{"compound": "post-perovskite MgGeO₃", "method": "DFT-PBEsol", "remark": "doubtful", "relative energy vs. the C2/c polymorph [meV/atom]": 105.9}